Computed values

formula & space group & case & theory & remark & result \\
\hline
bare W(110) & - & (cyclopentadienyl)tris(dimethylamido)hafnium adsorbed on a full inhibitor layer of aniline (bound by aniline → C6H6N* + ½ H2; 2.0 per nm²), less one molecule per cell,, 1.48 nm² cell & transition-state theory on r²SCAN+rVV10 & not checked against measurements; with estimated vibrations & Arrhenius activation energy of molecular desorption at 250 °C 2.32 eV; log10 of the desorption prefactor of the molecularly adsorbed species in s⁻¹ at 250 °C 24.0; log10 of the molecular desorption rate constant in s⁻¹ at 150 °C -3.7; log10 of the molecular desorption rate constant in s⁻¹ at 250 °C 1.6; log10 of the molecular desorption rate constant in s⁻¹ at 350 °C 5.2 \\
surface dissociation step AlHCl* + * → AlCl* + H* on Al/Ir-terminated IrAl(110) & - & - & harmonic transition-state theory on RPBE//rev-vdW-DF2 & a bond is so stretched that an adsorbate may be little more than its pieces & log10(k$_1$/s⁻¹), forward step, T = 200 °C 12.1; log10(k$_1$/s⁻¹), forward step, T = 300 °C 12.3; log10(k$_1$/s⁻¹), forward step, T = 400 °C 12.5 \\
clean Ru(0001) & - & reaction [C2H5O]* + HfCl4 → Cl* + [C2H5O]HfCl3 at a full inhibitor layer of ethanol (bound by EtOH → C2H5O* + ½ H2; 5.7 per nm²), 1.57 nm² surface unit cell, gas-phase pressure of 10 Pa & transition-state theory on optB88-vdW//r²SCAN+rVV10 & not checked against measurements; a lower path may exist; from a constrained structure, not a true saddle; the separated products may be too high; the top may be a constrained point on the way into the layer; with estimated vibrations & lg(r$_{net}$ / s⁻¹) per site, competing pathways excluded, T = 150 °C 0.2; lg(r$_{net}$ / s⁻¹) per site, competing pathways excluded, T = 250 °C 0.3; lg(r$_{net}$ / s⁻¹) per site, competing pathways excluded, T = 350 °C 0.2 \\
TiO$_2$ crystallized in the anatase phase & - & (001) film clamped to the lattice of LaNiO3, space group I41/amd, the ideal anatase cell's axes a ≤ b & r²SCAN+rVV10 & this method missed its lab check; r2SCAN+rVV10 missed a lab check of how strain shifts anatase's soft mode & soft-mode frequency (E ∥ a) 219 cm-1; ω$_{soft}$ (E ∥ b) 219 cm-1; wavenumber of the soft transverse optical phonon polarised along c 346 cm-1; soft-mode fraction of the ionic dielectric constant along a 0.89; relative contribution of the soft mode to the lattice dielectric constant along b 0.89; fractional soft-mode contribution to ε$_{ion}$ along c 1 \\
Si$_{0.5}$Ge$_{0.5}$(100)-(2×1) with its dimer atoms each bearing one Cl & - & etch step (*Si)SiCl3 → *SiCl + SiCl2(g) (SiCl2 leaving; once the site has reacted with 2 Cl2), 1.22 nm² slab cell & transition-state theory on r²SCAN+rVV10 & this method missed its lab check on barriers; includes the strain of a crowded layer; one random arrangement of the alloy; the products lie above the transition state & log10 of the rate constant for crossing the barrier (in s⁻¹) at 25 °C -1.1; log10 of the rate constant for crossing the barrier (in s⁻¹) at 250 °C 5.1; log10 of the rate constant for crossing the barrier (in s⁻¹) at 600 °C 8.4 \\
clean Mo(110) vs. a-Si$_3$N$_4$, σ(NH$_2$) = 4.3 nm⁻², σ(NH) = 4.3 nm⁻² & - & initial uptake of dicarbonyl(methylcyclopentadienyl)(nitrosyl)molybdenum after the inhibitor acetic acid (100 Pa; a layer with a one-molecule gap in each cell wherever it stays), precursor partial pressure 10 Pa & transition-state theory on r²SCAN+rVV10 (no better than guessing on published processes) & this method missed its lab check on sticking probabilities; first steps on ideal surfaces, not a film's selectivity; one patch of a glass that a learned potential made; the slab has a lower form; this approach missed its lab check on selectivity & log10 of the Mo(110)/Si$_3$N$_4$ uptake rate ratio at 150 °C 15.5 \\
iPrOH adsorbed on bare AlN(10-10) & - & coverage 1.08 per nm², intact & HSE06-D3//r²SCAN+rVV10 & not checked against measurements; at best metastable, as a reacted form is lower in r2SCAN+rVV10 & E$_{ads}$ (negative for stable adsorption) -1.82 eV \\
MgO(100) (clean surface) & - & etch step SF4(g) → F (on 1 Mg) + SF3 (on 2 Mg and 1 O) (SF4 breaking its S-F bond), A$_{cell}$ = 1.41 nm² & HSE06-D3(BJ)//r²SCAN+rVV10 & not checked against measurements & E$_{rxn}$ (product minus isolated reactants) -0.94 eV \\
clean Si(001)-(2×1) & - & reaction C (second layer) + Si (top layer) → C (top layer) + Si (second layer) (direct exchange between the top two layers; the two bonded atoms swap places directly, with no adatom or vacancy to help), in-plane supercell area 2.36 nm² & transition-state theory on r²SCAN+rVV10 & not checked against measurements; a bare dimer is flat rather than buckled in some state; a structure isn't fully relaxed; its electronic state is in doubt & log10 of the rate constant in s⁻¹ from an intermediate at 400 °C -0.4; log10 of the rate constant in s⁻¹ from an intermediate at 600 °C 2.8; log10 of the rate constant in s⁻¹ from an intermediate at 800 °C 4.8; log10 of the rate constant in s⁻¹ from an intermediate at 1000 °C 6.1 \\
a-HfO$_2$ slab with 6.7 surface OH per nm² & - & reaction O-H* + benzaldehyde → O-(benzaldehyde·H)*, 1.19 nm² surface unit cell, gas-phase pressure of 10 Pa & transition-state theory on ωB97M-V//r²SCAN+rVV10 & r2SCAN+rVV10 missed its lab check on sticking probabilities; one patch of a glass that a learned potential made; the product can fall back, so it assumes a further step that takes 1 s; with estimated vibrations & lg(r$_{net}$ / s⁻¹) per site, competing pathways excluded, T = 150 °C -8.2; lg(r$_{net}$ / s⁻¹) per site, competing pathways excluded, T = 250 °C -7.6; lg(r$_{net}$ / s⁻¹) per site, competing pathways excluded, T = 350 °C -8.6; lg(r$_{net}$ / s⁻¹) per site, competing pathways excluded, T = 450 °C -9.5 \\
fluorosilicate glass (SiOF) with 7% F (modelled as Si36F8O68) & - & one N2 molecule, at one cell's bottleneck, centred 2.49 Å from the nearest atom of the undisturbed glass, closest contact N to F 2.69 Å & PBE0-D3(BJ) on r²SCAN+rVV10 geometries & not checked against measurements; the glass is a bond-switching model & bottleneck energy of the easiest permeation path through the glass, relative to the permeant in vacuum 0.19 eV; activation energy for diffusion, from the most stable site to the top of the easiest path through the glass 0.43 eV \\
*MoO$_2$(NH$_2$)Br + *H → *MoO$_2$(NH$_2$) + *HBr over Mo/N-terminated β-phase Mo$_2$N(001) & - & - & RPBE//rev-vdW-DF2 & the program warned about an electronic state; probably too high; no saddle, and the path may rise further; the top lies below the separated reactants or products & proposed-path barrier height with the reactants adsorbed far apart as the zero of energy 2.07 eV \\
dissociation step *CCHCHC → *CHCHC + *C on the (321) facet of Mo & - & - & rev-vdW-DF2 & - & r‡(C–C), breaking bond 2.08 angstrom; abs(ν$_{imag}$) at the TS, rigid slab 306 cm-1; transition-state net Bader charge of the adsorbate -2.36 e; zero-point energy correction to the forward activation energy -0.05 eV \\
a-SiN:H ([H] = 20 at.%, cell composition Si$_{44}$N$_{62}$H$_{26}$) & - & reaction Si-N + CH3OH → Si-OCH3 + H-N of one molecule with one Si-N bond, on average for 3 bonds taken as representative & PBE0-D3(BJ) on r²SCAN+rVV10 geometries & barely checked against measurements; the glass is a bond-switching model; probably about 0.2 eV too low, to judge by coupled cluster on molecules; many such bonds gave no path; at some sites the attacked bond doesn't fully break; a higher saddle may lie on the way; at some sites it includes the molecule's move from another atom, where it may react more easily & E$_a$ (from the molecule's lowest state next to the bond) 1.81 eV \\
reaction TiBr4* + Si* → TiBr3* + SiBr* on Si-terminated C54-TiSi2(111) precovered with 8.8 Si per nm² & - & slab cell with a surface area of 1.36 nm² & harmonic transition-state theory on optB88-vdW//rev-vdW-DF2 & the same calculation in rev-vdW-DF2 missed its lab check on clean surfaces' barriers; may be too fast, as any rise to the separated fragments isn't counted & log10 of the forward rate constant in s⁻¹ at 200 °C, per site at unit coverages 5.0; log10 of the forward rate constant in s⁻¹ at 300 °C, per site at unit coverages 6.3; log10 of the forward rate constant in s⁻¹ at 400 °C, per site at unit coverages 7.2 \\
the gas-phase reaction PH2(tBu) + NH3 → PH2(NH2) + isobutane & - & - & transition-state theory on r²SCAN-D4//PBE0-D3(BJ) & not checked against measurements; the barrier from the reactants' complex may be much higher & lg(k′/s⁻¹) at 200 °C and 100 Pa coreactant partial pressure, pseudo-first-order -27.0; lg(k′/s⁻¹) at 300 °C and 100 Pa coreactant partial pressure, pseudo-first-order -21.9; lg(k′/s⁻¹) at 400 °C and 100 Pa coreactant partial pressure, pseudo-first-order -18.2 \\
(110)-oriented AlCu surface & C2/m & outer planes as cut: Al/Cu/Al/Al at depths of 0.0/0.4/0.8/1.3 Å, axes: 12.1 × 4.1 × 6.9 Å & r²SCAN+rVV10//rev-vdW-DF2 & not checked against measurements; the surface reconstructs far from this termination & surface energy σ (at mid-range chemical potentials) 1.8 J m-2 \\
SiH3 adsorbed on bare cubic TaN(100), distorted & - & coverage 0.65 per nm², intact & rev-vdW-DF2 & the same calculation in r2SCAN+rVV10 missed its lab check; the thin slab distorts; the surface is metastable, as it has a lower form; at best metastable, as a reacted form is lower in r2SCAN+rVV10 & E$_{ads}$ (negative for stable adsorption) -2.84 eV \\
reaction Ru(EtCp)2(g) + AlH3(N(CH3)3)(g) → RuAl(s) + 2 cyclo[C(CHCH3)CHCHCHCH](g) + N(CH3)3(g) + 5/2 H2(g) & - & - & r²SCAN+rVV10//rev-vdW-DF2 & this method missed its lab check, putting depositions too far uphill & ΔE$_{elec}$ of reaction 1.47 eV; Gibbs free energy change at 200 °C for gaseous reactants and products each at 1 bar -1.35 eV; Gibbs free energy change at 300 °C for gaseous reactants and products each at 1 bar -1.86 eV; Gibbs free energy change at 400 °C for gaseous reactants and products each at 1 bar -2.37 eV \\
Si3N4 on the polar faces of GaN & - & model's 60 N atoms bonded to four Ga in the GaN in a stack & PBEsol on HSE06 geometries & atoms' shifts narrowly missed their lab check; one small model of the interface & mean initial-state N 1s core-level shift (CLS), referenced to the average BE inside the GaN 0.00 eV; lowest initial-state contribution to the nitrogen 1s chemical shift from the mean peak position inside the GaN -0.25 eV; maximum nitrogen 1s binding-energy shift neglecting final-state relaxation, relative to the GaN-interior mean 0.34 eV \\
free-standing (01-11) film of 6 cation layers cut from hexagonal (P-3m1) La2O3 & - & 1 NH$_3$ adsorbed per side per 55 Å², (2×1) surface unit cell, indices of the 3.9 × 3.9 × 6.1 Å bulk cell & r²SCAN+rVV10 & not checked against measurements & bond length averaged over cation layer 1 as counted from each of the two surfaces 2.450 angstrom; bond length averaged over cation layer 2 as counted from each of the two surfaces 2.447 angstrom; bond length averaged over cation layer 3 as counted from each of the two surfaces 2.448 angstrom \\
unsupported 4-cation-layer (101) slab cleaved from ferroelectric o-Hf$_{0.5}$Zr$_{0.5}$O$_2$ (Pca21) & - & polarization along c, alternating Hf and Zr planes, 1 F⁻ adsorbed on the positive surface and as many O replaced by F on the negative surface per 37 Å² cell & r²SCAN+rVV10 & not checked against measurements; the k-mesh can miss a band edge & ionization energy I at the face with positive polarization charge 7.01 eV; E$_{vac}$ − E$_{VBM}$ at the negative polar surface 7.94 eV; depth of the conduction band minimum below the vacuum level of the positive polar face 2.75 eV; P− surface electron affinity 3.69 eV; computed band gap (counting any surface states) 4.3 eV \\
a-SiO$_2$ slab with 4.1 surface OH per nm² & - & HfCl4 adsorbed on a full inhibitor layer of trimethoxy(propyl)silane (bound by Si(nPr)(OMe)3 + H* → SiC5H13O2* + CH4O; 2.8 per nm²), less one molecule per cell,, in-plane cell area 1.45 nm² & ωB97M-V//r²SCAN+rVV10 & not checked against measurements; one patch of a glass that a learned potential made; the slab has a lower form & energy of molecular adsorption, with negative values meaning bound -1.37 eV \\
gaseous ReOF & - & name: fluorooxorhenium & binary-encounter-Bethe (BEB) theory on Hartree-Fock orbitals with an ωB97M-V threshold & not checked against measurements; Hartree-Fock's electronic state may differ from DFT's & total cross section for ionization by electron impact at 10 eV 0.0401 Å²; total cross section for ionization by electron impact at 12 eV 0.308 Å²; total cross section for ionization by electron impact at 15 eV 0.880 Å²; total cross section for ionization by electron impact at 20 eV 2.15 Å²; total cross section for ionization by electron impact at 30 eV 4.24 Å²; total cross section for ionization by electron impact at 50 eV 6.09 Å² \\